- LaScO₃ (lanthanum scandate) (space group P6₃/mmc): DFT (PBEsol) lowest optical phonon at the zone centre (negative if imaginary) 77.95 cm⁻¹
- AlGa₃PSb₃ (space group Pmm2): r2SCAN meta-GGA lowest optical phonon at the zone centre (negative if imaginary) 54.01 cm⁻¹